Calculations on an Al substitutional on Hg (AlHg) (site 1 of 3) in wattersite CrHg₅O₆ (1 of 10 replaced) with r2SCAN yield an average bond length at the dopant site (2 nearest neighbors) of 1.883 Å and a relative change in volume per atom of -2.996 %. With HSE06, we obtain for a H substitutional on O (HO) in α-cristobalite silicon dioxide (1 of 32 replaced) an average bond length at the dopant site (2 nearest neighbors) of 1.875 Å and a relative change in volume per atom of 2.869 %.